Calculated properties

Within DFT-PBEsol, a neutral W interstitial (W_i) in tungsten (32-atom host supercell) is found to have a density of states within about 0.4 eV of the Fermi level of 0.553 states/eV per atom.
Within vdW-DF-cx, a substitutional Cd impurity at the Al site (Cd_Al) (3-fold site) in nickel trialuminide (space group No. 166) (x_Cd = 16.7%) is found to have a density of states within about 0.4 eV of the Fermi level of 0.437 states/eV per atom.
Within DFT-PBE, Hf2NbZr3C3N3 (space group P31m) is found to have a density of states within about 0.4 eV of the Fermi level of 0.312 states/eV per atom, a shear modulus (Hill average) of 138.3 GPa, a Young's modulus (Hill average) of 347.8 GPa, a highest zone-centre vibration of the computed cell of 681.2 cm⁻¹ and an energy of mixing from HfZrCN and NbZrCN in the P3m1 structure of 7.494 meV/atom.
Within DFT-PBE, a neutral Hf vacancy (V_Hf) (next to 5 N and 1 O) in Hf5N5O2 (space group No. 12) (36-atom host supercell) is found to have a density of states within about 0.4 eV of the Fermi level of 0.094 states/eV per atom.